Calculated properties

Formula	Space group	Method	Valence spin splitting [meV]	Valence spin splitting coefficient α [eV Å]	Conduction spin splitting [meV]	Conduction spin splitting coefficient α [eV Å]
BaAu2SnS4	C2221	r²SCAN with spin–orbit coupling	0.00	0.20	0.00	0.23